At the r2SCAN level, Sn substituting for Si at the sevenfold-coordinated CoSi₂(001)/Si(001) interface (impurity sheet density 0.84×10¹⁴ cm⁻²) (remark: the contact is strongly strained; an idealized interface; this method failed its lab check) shows a segregation energy (from the interior of Si) of 0.09 eV and a segregation energy (from the interior of CoSi2) of -0.86 eV.
According to r2SCAN, Bi in place of As at the interface of Al0.5Ga0.5As on GaAs(001) (1.56×10¹⁴ per cm²) has a segregation energy (from the interior of GaAs) of 0.00 eV, a segregation energy (from the interior of Al0.5Ga0.5As) of -0.19 eV, a partition energy (inside Al0.5Ga0.5As less inside GaAs) of 0.19 eV and a shift of the band offsets (Al0.5Ga0.5As less GaAs) of 0.00 eV.
At the r2SCAN level, In in place of Si at the interface of C49-TiSi2(010) on Si(001) (0.84×10¹⁴ per cm²) (remark: a nearly equal site gives another shift; the contact is strongly strained; an idealized interface; this method failed its lab check) shows a segregation energy (from the interior of Si) of -1.18 eV and a segregation energy (from the interior of C49-TiSi2) of -1.45 eV.
According to HSE06, chlorine in an interstitial site at the dimer-containing SiO₂/Si(001) interface (impurity sheet density 1.69×10¹⁴ cm⁻²) (remark: a lone dopant may differ; an idealized interface; this method failed its lab check) has a segregation energy (from the interior of Si) of -2.79 eV and a potential step from the dopant (rise of SiO2's bands against Si's) of -0.18 eV.
According to HSE06, As_Si substitutional impurity at the Sc₃Si₅(112̄0)∥Si(001) interface (impurity sheet density 1.12×10¹⁴ cm⁻²) (remark: an idealized interface; the same calculation in r2SCAN failed its lab check) has a segregation energy (from the interior of Si) of -1.40 eV, a segregation energy (from the interior of Sc3Si5) of -0.37 eV, a partition energy (inside Sc3Si5 less inside Si) of -1.02 eV and a shift of the electron barrier (doped less clean) of 0.07 eV.
According to HSE06, Ge_Si at the A-type CoSi₂/Si(111) interface (impurity sheet density 1.95×10¹⁴ cm⁻²) (remark: the contact is strongly strained; an idealized interface; the same calculation in r2SCAN failed its lab check) has a segregation energy (from the interior of Si) of 0.00 eV, a segregation energy (from the interior of CoSi2) of -0.57 eV and a partition energy (inside CoSi2 less inside Si) of 0.57 eV.
According to r2SCAN, C in place of Si at the interface of CaF2 on Si(111) (0.49×10¹⁴ per cm²) (remark: an idealized interface; this method failed its lab check) has a segregation energy (from the interior of Si) of -0.05 eV and a potential step from the dopant (rise of CaF2's bands against Si's) of -0.02 eV.
According to HSE06, carbon replacing silicon at the interface between Pt₂Si(001) and Si(001) (impurity sheet density 1.69×10¹⁴ cm⁻²) (remark: another sort of site lies lower; the contact is strongly strained; the reference site may not be converged; a lone dopant may differ; an idealized interface; the same calculation in r2SCAN failed its lab check) has a segregation energy (from the interior of Si) of -0.36 eV, a segregation energy (from the interior of Pt2Si) of -4.08 eV and a partition energy (inside Pt2Si less inside Si) of 3.72 eV.
According to r2SCAN, the Sb-on-As substitutional defect at the interface of AlAs on (001)-oriented GaAs (impurity sheet density 0.78×10¹⁴ cm⁻²) has a segregation energy (from the interior of GaAs) of 0.00 eV, a segregation energy (from the interior of AlAs) of -0.31 eV and a shift of the band offsets (AlAs less GaAs) of 0.00 eV.
At the r2SCAN level, Ga- or In-site Cd at the In₀.₂₅Ga₀.₇₅As-on-GaAs(001) interface (impurity sheet density 1.56×10¹⁴ cm⁻²) shows a segregation energy (from the interior of GaAs) of -0.23 eV, a segregation energy (from the interior of In0.25Ga0.75As) of 0.06 eV and a partition energy (inside In0.25Ga0.75As less inside GaAs) of -0.29 eV.
At the HSE06 level, B_Ge substitutional impurity at the NiGe(010)∥Ge(001) interface (impurity sheet density 1.55×10¹⁴ cm⁻²) (remark: an idealized interface; the same calculation in r2SCAN failed its lab check) shows a segregation energy (from the interior of Ge) of -0.84 eV, a segregation energy (from the interior of NiGe) of -0.95 eV and a partition energy (inside NiGe less inside Ge) of 0.11 eV.
At the r2SCAN level, Se impurity at the P site of the TiN(001)/InP(001) heterointerface (impurity sheet density 0.72×10¹⁴ cm⁻²) (remark: the reference site may not be converged; an idealized interface; this method failed its lab check on Si and Ge) shows a segregation energy (from the interior of InP) of -1.13 eV.